Q: What does DFT-r2SCAN give for Rb$_2$NaHoF$_6$ [I4/m]?
A: The conduction-band density-of-states effective mass is 0.51 m0, the effective density of states in the conduction band at 300 K is 9e+18 per cm³, the energy difference between the first and second conduction bands is 1.81 eV, the effective mass (holes) is 7.6 m0, the hole DOS mass m$_{dh}$ is 22 m0 and the effective density of states in the valence band at 300 K is 2.7e+21 per cm³.

Q: What does DFT-r2SCAN give for Pb$_2$B$_2$S$_5$ [P4$_1$2$_1$2]?
A: The conduction-band density-of-states effective mass is 2.1 m0, the effective density of states in the conduction band at 300 K is 7.7e+19 per cm³, the energy difference between the first and second conduction bands is 0.00 eV, the effective mass (holes) is 1.5 m0, the hole DOS mass m$_{dh}$ is 2.7 m0 and the effective density of states in the valence band at 300 K is 1.1e+20 per cm³.

Task: estimate the r²SCAN+rVV10 result for Rb2LiDyBr6 [Fm-3m].
Answer: conduction-band density-of-states effective mass 3.5 m0, effective density of states in the conduction band at 300 K 1.6e+20 per cm³, energy difference between the first and second conduction bands 0.00 eV, effective mass (holes) 1.5 m0, hole DOS mass m$_{dh}$ 6.3 m0 and effective density of states in the valence band at 300 K 3.9e+20 per cm³

Task: estimate the r²SCAN+rVV10 result for La$_2$SeS$_2$ [Immm].
Answer: conduction-band density-of-states effective mass 0.88 m0, effective density of states in the conduction band at 300 K 2.1e+19 per cm³, energy difference between the first and second conduction bands 0.86 eV, effective mass (holes) 0.83 m0, hole DOS mass m$_{dh}$ 1.8 m0 and effective density of states in the valence band at 300 K 6e+19 per cm³

Task: estimate the r²SCAN+U result for Bi$_2$FeTiO$_6$ [P2$_1$/c].
Answer: conduction-band density-of-states effective mass 1.0 m0, effective density of states in the conduction band at 300 K 2.5e+19 per cm³, spacing of the two lowest conduction bands in the spin channel of the CBM 0.12 eV, hole DOS mass m$_{dh}$ 25 m0, effective density of states in the valence band at 300 K 3.1e+21 per cm³ and energy separation to the next valence band of the same spin 0.00 eV

Task: estimate the DFT-r2SCAN result for CaAgPdF6 [C2/c].
Answer: conduction-band density-of-states effective mass 6.0 m0, effective density of states in the conduction band at 300 K 3.7e+20 per cm³, spacing of the two lowest conduction bands in the spin channel of the CBM 0.00 eV, effective mass (holes) 2.7 m0, hole DOS mass m$_{dh}$ 3.1 m0 and effective density of states in the valence band at 300 K 1.4e+20 per cm³

Task: estimate the r²SCAN+rVV10 result for NaTlSr$_2$Cl$_6$ [R3].
Answer: conduction-band density-of-states effective mass 1.1 m0, effective density of states in the conduction band at 300 K 2.8e+19 per cm³, energy difference between the first and second conduction bands 1.15 eV, effective mass (holes) 5.5 m0, hole DOS mass m$_{dh}$ 6.4 m0 and effective density of states in the valence band at 300 K 4e+20 per cm³

Q: What does r²SCAN+U give for cubic cesium manganese trifluoride?
A: The conduction-band density-of-states effective mass is 0.45 m0, the effective density of states in the conduction band at 300 K is 7.7e+18 per cm³, the spacing of the two lowest conduction bands in the spin channel of the CBM is 0.78 eV, the effective mass (holes) is 15 m0, the hole DOS mass m$_{dh}$ is 38 m0 and the effective density of states in the valence band at 300 K is 6e+21 per cm³.

Q: What does DFT-r2SCAN give for KHgF3 [Pm-3m]?
A: The conduction-band density-of-states effective mass is 0.38 m0, the effective density of states in the conduction band at 300 K is 5.9e+18 per cm³, the effective mass (holes) is 0.87 m0, the hole DOS mass m$_{dh}$ is 6.1 m0, the effective density of states in the valence band at 300 K is 3.8e+20 per cm³ and the energy spacing of the two uppermost valence bands is 0.00 eV.

Q: What does DFT-r2SCAN give for pseudolyonsite (copper(II) orthovanadate)?
A: The conduction-band density-of-states effective mass is 14 m0, the effective density of states in the conduction band at 300 K is 1.3e+21 per cm³, the spacing of the two lowest conduction bands in the spin channel of the CBM is 0.04 eV, the effective mass (holes) is 2.6 m0, the hole DOS mass m$_{dh}$ is 4.0 m0 and the effective density of states in the valence band at 300 K is 2e+20 per cm³.

Q: What does r²SCAN+U give for Cs$_3$NiF$_7$ [P4/mbm]?
A: The conduction-band density-of-states effective mass is 32 m0, the effective density of states in the conduction band at 300 K is 4.5e+21 per cm³, the energy difference between the first and second conduction bands is 0.00 eV, the effective mass (holes) is 3.0 m0, the hole DOS mass m$_{dh}$ is 16 m0 and the effective density of states in the valence band at 300 K is 1.6e+21 per cm³.

Q: What does DFT-r2SCAN give for SbP$_3$O$_9$ [Cc]?
A: The conduction-band density-of-states effective mass is 1.8 m0, the effective density of states in the conduction band at 300 K is 6e+19 per cm³, the energy difference between the first and second conduction bands is 0.49 eV, the effective mass (holes) is 10 m0, the hole DOS mass m$_{dh}$ is 11 m0 and the effective density of states in the valence band at 300 K is 9.2e+20 per cm³.